First-principles data

When V4Rh4Co (001) in I4/mmm (3.6 Å thick film) is calculated with HISS, the E_vac − EF is 4.5 eV.
We ran PET-OMAD-S (machine-learned potential) on CaIrGaAl in C2/m and found that its ΔHf is -0.6 eV atom⁻¹.
When a sheet of BiSbTe3 in Pmn21 (2 layers) is calculated with r2SCAN+D3(BJ), the conduction band minimum below the vacuum level is 4.1 eV.
When a (10-10) thin film of TaCrAlC (slab thickness of about 8 Å, indexed in the ordered cell, Al atoms nearest the surface replaced with Ti) is calculated with r²SCAN, the magnetic moment per atom is 0.6 μ_B/atom.
When Au substituting for Ir (site 2 of 4) in Nb2Ir9Rh in P4/mmm (2.78% Au) is calculated with r²SCAN, the unit-cell parameter a is 3.882 angstrom, the c lattice constant is 11.67 angstrom, the average nearest-neighbor distance at the 12-coordinate dopant site is 2.794 angstrom and the change in average atomic volume is 0.403 %.
When TiCoP (010) in Pnma (5.3 Å thick film) is calculated with MS1 (remark: doubtful: it includes the strain energy of another functional's geometry), the surface energy σ is 2.8 J m⁻².
Experiment gives undoped Mg2SiO4 (forsterite, Pnma) a band gap of 8.7 eV (300 K, normal-incidence specular reflectance). When Ge_Mg (site 2 of 2) in Mg2SiO4 in P-3m1 (1 out of 12) is calculated with HSE, the calculated maximum gap around the Fermi energy is 4.428 eV and the calculated E_gap (HOMO-LUMO) is 4.428 eV.
When Cu_Mg in Mg2In9Sn in P4/mmm (1 out of 4) is calculated with optPBE-vdW, the DOS near EF (about ±0.4 eV) is 0.435 states/eV per atom.